First-principles data

wurtzite GaN [P63mc], Li on Ga's site next to O on N's site, in its lowest form at each charge; HSEsol (remark: not checked against measurements); V$_{rel}$ (q = -1, E$_F$ = VBM): 0.2 Å³; relaxation volume in charge state -1 with the Fermi level at the conduction band minimum: -5.6 Å³; change in formation energy per unit tensile biaxial strain in the (001) plane for charge state -1 with the Fermi level at the valence band maximum: 9 meV/%; lowest slope of formation energy vs. tensile strain among defect orientations, uniaxial stress along [100], charge -1, Fermi level at the valence band maximum: 0 meV/%; max. dE_f/dε over orientations (uniaxial stress ∥ [100], tensile ε > 0, q = -1, E$_F$ = E$_{VBM}$): 8 meV/%